Computed values

gaseous ZrCl3(NH2), name: amidotrichlorozirconium
functional: G0W0@ωB97X-D3(BJ)//ωB97X-D3(BJ)
remark: not checked against measurements
binding energy of occupied level 1 (counted from the highest, with levels of like energy grouped): 10.7 eV
binding energy of occupied level 2 (counted from the highest, with levels of like energy grouped): 11.7 eV
binding energy of occupied level 3 (counted from the highest, with levels of like energy grouped): 12.1 eV
binding energy of occupied level 4 (counted from the highest, with levels of like energy grouped): 12.3 eV
binding energy of occupied level 5 (counted from the highest, with levels of like energy grouped): 12.6 eV
binding energy of occupied level 6 (counted from the highest, with levels of like energy grouped): 13.1 eV

bare amorphous Al2O3 substrate, surface O atom (bonded to 3 Al, and to Ti of the adsorbate; 0.5 Å below the adsorbate-free surface's top heavy atom) beside intact adsorbed TiCl4, coverage 0.90 per nm²
functional: r2SCAN+rVV10
remark: one small patch, and a learned potential made the glass; at best metastable, as a reacted form is lower
shortest bond length O-Al: 1.77 Å
longest bond length O-Al: 2.20 Å
bond length O-Ti (to the adsorbate): 2.04 Å

amorphous-phase Ga2O3, O atom (bonded to 3 Ga; 3.10 Å from the defect) at an O vacancy with one H 3.0 Å away (charge -1; as H on metal; the missing O was bonded to 3 Ga; the metals nearest to the vacant site are Ga at 1.0 Å, Ga at 1.8 Å, Ga at 2.5 Å, Ga at 3.0 Å and Ga at 3.2 Å)
functional: r²SCAN
remark: not checked against measurements; a learned potential made the glass; metals trap two of the electrons; includes a lasting rearrangement of the glass; without the cell's charged background, about 0.2 eV higher per unit of positive charge; with the core hole its sign may differ
initial-state O 1s binding-energy shift (relative to its element's mean in the defect-free film): 0.23 eV
initial-state O 1s binding-energy shift (relative to the same atom without the defect): -0.27 eV

wurtzite ZnO, substitutional B impurity at the O site, charge +3, B relaxed off the site, like an interstitial beside a vacancy
functional: r²SCAN
distance from B to Zn (the 2nd nearest Zn among the neighbors of B and of its starting site): 2.71 Å
stretching force constant between B and Zn (the 2nd nearest Zn among the neighbors of B and of its starting site): 2.0 eV/Å²
distance from B to Zn (the 3rd to 4th nearest Zn among the neighbors of B and of its starting site): 2.81 Å
stretching force constant between B and Zn (the 3rd to 4th nearest Zn among the neighbors of B and of its starting site): 1.7 eV/Å²
distance from B to Zn (the 5th nearest Zn among the neighbors of B and of its starting site): 4.55 Å
stretching force constant between B and Zn (the 5th nearest Zn among the neighbors of B and of its starting site): 0.5 eV/Å²